Calculated properties

[LDA] Co [P6/mmm]: density of electronic states g(E) within roughly 0.2 eV on either side of the Fermi level = 0.852 states/eV per atom, mean magnitude of the group velocity on the Fermi surface = 3.084 10⁵ m/s, spin polarization near the Fermi level = -44.23 %, maximum atom-resolved spin moment = 1.589 μB [measured: Co (phase not stated): ordered moment 1.71 μB (for Co, spin moment, 3d plus 4s, neutron diffraction)]
[r2SCAN] Mg2Si3O8 [No. 12]: effective mass of electrons = 0.41 m_0
[r2SCAN+rVV10] Fe2P2O7 [No. 12], (010) surface plane, 11.9 Å film (remark: doubtful: the cells may differ in a second way, such as a distortion that only some of them made, so their differences needn't come from the stated change): ionization potential (IP) = 4.07 eV
[PBEsol] ordered Hg0.5Zn0.5Te [No. 156]: unit-cell parameter a = 4.435 Å, unit-cell edge length c = 7.327 Å, crystallographic density Dx = 6.935 g/cm³, average distance from each atom to its closest neighbor = 2.685 Å, Hg–neighbour distance averaged over the 4 closest atoms = 2.789 Å
[MVS] MgRuNiAl [No. 216]: density of electronic states g(E) within roughly 0.2 eV on either side of the Fermi level = 0.387 states/eV per atom, mean magnitude of the group velocity on the Fermi surface = 5.844 10⁵ m/s
[HISS] Cs2Al2P2S [No. 12], neutral sulfur vacancy (VS), 35-atom cell: theoretical largest spacing between adjacent energy levels near the Fermi level = 1.632 eV, theoretical energy gap between occupied and unoccupied states = 1.632 eV
[MACE-MPA-0 (machine-learned potential)] Cu4ZnGe [P-1]: V/N = 13.0 Å³/atom
[rVV10] SrAsH [No. 11], selenium dopant on an arsenic site (SeAs), 1 in 16 (remark: doubtful: it includes the strain energy of another functional's geometry): substitutional energy = -0.26 eV
[LDA] MgNiN [No. 123], (110) surface plane, 6.6 Å film (remark: doubtful: it includes the strain energy of another functional's geometry): surface energy σ = 1.03 J m⁻²
[PBEsol] titanite-type CaGe2O5 [C2/c], Se substituting for Ge (6-fold site), 1 in 8: substitutional energy = 4.09 eV
[HSE12s] Rb2MgFeH6 [P-3m1], (11-20) surface, 11.9 Å film: ionization potential (IP) = 4.45 eV
[HSE06+D3(BJ)] NbCl2BrI [Immm]: theoretical largest spacing between adjacent energy levels near the Fermi level = 1.964 eV, theoretical energy gap between occupied and unoccupied states = 1.964 eV
[HSE06] PbSn3Te4 [Cmmm], As substituting for Te (next to 2 Pb and 4 Sn), 1 in 16: theoretical energy gap between occupied and unoccupied states = 0.000 eV
[HSE12] HfZr3O [Pm-3m]: theoretical band-gap energy = 0.00 eV
[r2SCAN+rVV10] CoNb3S6 [No. 182], tin dopant on a cobalt site (SnCo), 1 in 4: density of electronic states g(E) within roughly 0.4 eV on either side of the Fermi level = 0.364 states/eV per atom
[HSE06] YB2C [Pbam], (010) surface, 3.4 Å film: density of electronic states g(E) within roughly 0.2 eV on either side of the Fermi level = 0.287 states/eV per atom
[r2SCAN+D3(BJ)-ATM] Sc4SbS3 [No. 194]: density of electronic states g(E) within roughly 0.4 eV on either side of the Fermi level = 0.464 states/eV per atom
[r2SCAN+D3(BJ)] CdZn2S2Te [No. 156], neutral lithium interstitial defect (Li_{i}), 24-atom cell, from the pure elements: E_form = 0.25 eV
[GW (G0W0@r2SCAN)] GeSi11 [No. 146], tin dopant on a germanium site (SnGe), 1 in 4: theoretical largest spacing between adjacent energy levels near the Fermi level = 0.878 eV, theoretical energy gap between occupied and unoccupied states = 0.878 eV
[r2SCAN+rVV10] RuSn2 [I4/mcm], W substituting for Sn, 25% W: density of electronic states g(E) within roughly 0.4 eV on either side of the Fermi level = 0.544 states/eV per atom
[r2SCAN] Zr6RuSe2 [No. 189]: crystallographic density Dx = 7.465 g/cm³, average distance from each atom to its closest neighbor = 2.781 Å, unit-cell parameter a = 7.606 Å, unit-cell edge length c = 3.581 Å, Se–neighbour distance averaged over the 9 closest atoms = 2.899 Å
[HSE06] TaNiGa [No. 189], (10-10) surface plane, 16.3 Å film: vacuum work function = 4.32 eV
[r2SCAN+SOC] Sc4C3 [I-43d]: harmonic mean of the directional hole effective masses = 0.177 m_0
[vdW-DF3-opt2] Cu3Au-type TiPt3, zinc dopant on a titanium site (ZnTi), 1 in 8 (remark: doubtful: it includes the strain energy of another functional's geometry): substitutional energy = 1.14 eV
[PBEsol] MgBeZn2O4 [I-42m], (100) surface, 11.0 Å film: ionization potential (IP) = 6.25 eV
[rVV10] In2SiS3 [No. 2], two-dimensional crystal, 1 layer: E_form = -0.50 eV per atom
[r2SCAN+SOC] Sr2Zn2In3Ga3 [C2]: theoretical band-gap energy = 0.00 eV
[r2SCAN+SOC] Ta2Pd [No. 69], (010) surface plane, 12.8 Å film (remark: doubtful: it includes the strain energy of another functional's geometry): surface energy σ = 2.51 J m⁻²
[HSE03] Pd3Ni [No. 139], (100) surface plane, 7.6 Å film: vacuum work function = 4.77 eV
[PBEsol] BaTeSe [Imm2], (100) surface, 8.7 Å film (remark: doubtful): vacuum work function = 4.38 eV
[LDA] YNi3AlB [No. 191]: density of electronic states g(E) within roughly 0.4 eV on either side of the Fermi level = 0.626 states/eV per atom
[r2SCAN] BaSrZrMnO6 [No. 216] (remark: not the ground state): incompressibility = 177 GPa